Sb₂CO₅ (Imm2, no. 44) was studied in PBE+D3(BJ), where its maximum first-shell bond length around carbon equals 1.290 Å. Nb6SiC2N3 (Amm2) (-0.8% uniaxial strain along [001]) was studied in DFT-r2SCAN, where its maximum first-shell bond length around carbon equals 2.298 Å and its average Poisson strain equals 0.209 %. Mo₃Ta₂ZrC₆ (P2/m, no. 10) ((001) biaxial strain, ε = +1.6%) was studied in DFT-PBEsol, where its maximum first-shell bond length around carbon equals 2.295 Å and its out-of-plane strain ε_⊥ for the (001) orientation equals -1.239 %. Within DFT-r2SCAN, Nb3WC2 (Cm) (+1% uniaxial strain along [001]) is found to have a maximum first-shell bond length around carbon of 2.206 Å and an average Poisson strain of -0.242 %. Hf2Zr2CN3 (Imm2) (-2% biaxial strain in the (010) plane) was studied in DFT-PBEsol, where its maximum first-shell bond length around carbon equals 2.293 Å and its out-of-plane strain ε_⊥ for the (010) orientation equals 0.772 %. W₂Ta₂CN₃ (Imm2, no. 44) was studied in DFT-r2SCAN, where its maximum first-shell bond length around carbon equals 2.221 Å. Within DFT-PBEsol, GeSiCSn (Pmm2, no. 25) (at 5 GPa) is found to have a maximum first-shell bond length around carbon of 1.858 Å and a volume change of -4.967 %. Within DFT-PBEsol, VTa₃C₄ (P2₁/m, no. 11) ((001) biaxial strain, ε = -2%) is found to have a maximum first-shell bond length around carbon of 2.220 Å and an out-of-plane strain ε_⊥ for the (001) orientation of 1.444 %. SnSi₅C₆ (C2, no. 5) ((100) biaxial strain, ε = +1.6%) was studied in DFT-r2SCAN, where its maximum first-shell bond length around carbon equals 2.141 Å and its out-of-plane strain ε_⊥ for the (100) orientation equals -0.443 %. Within DFT-r2SCAN, GeC (Pm, no. 6) (uniaxially strained by +1% along [100]) is found to have a maximum first-shell bond length around carbon of 1.992 Å and an average Poisson strain of -0.123 %. Ti₄CN₃ (C2/m, no. 12) (uniaxially strained by +0.8% along [100]) was studied in DFT-PBEsol, where its maximum first-shell bond length around carbon equals 2.110 Å and its average Poisson strain equals -0.183 %. Within DFT (LDA), Si₂CO₆ (C2, no. 5) (at 2 GPa) is found to have a maximum first-shell bond length around carbon of 1.380 Å and a volume change of -2.267 %.